Simulation summary

- a free-standing (101) film of 8 cation layers cut from polar orthorhombic (Pca21) HfO2, polar axis c, with 1 H2O taken up on each face per 36 Å² cell: one-shot HSE06 on r2SCAN+rVV10 orbitals and geometries (remark: not checked against measurements) bulk energy difference ΔE, parent phase minus monoclinic (P21/c) phase 71.9 meV per cation